Computed values

WC gives NbP (Fm-3m) (remark: doubtful: it includes the strain energy of another functional's geometry) an E − E(I41md) of 405.9 meV/atom.